First-principles data

formula  functional  strongest infrared line [cm⁻¹]  strength of the strongest infrared line [km/mol per formula unit]  strength per volume of all the infrared lines [km/mol per Å³]  highest vibration at Γ, without the longitudinal shift [cm⁻¹]
rhombohedral USrO4  r²SCAN+rVV10  287  3937  74.58  691